DFT results

With r2SCAN+rVV10, we obtain for Hf0.5Zr0.5O2 in the monoclinic P21/c phase with cation-site fractions of 6.25% Al and 3.12% Ti and a compensating O-site vacancy fraction of 1.56% (stress-free, one quasi-random Zr15Hf14Al2TiO63 cell) a mean Bader net atomic charge on aluminum of 2.59 e, a mean Bader net atomic charge on hafnium of 2.72 e, a mean Bader net atomic charge on zirconium of 2.68 e, a mean Bader net atomic charge on titanium of 2.35 e and a mean Bader net atomic charge on oxygen of -1.36 e.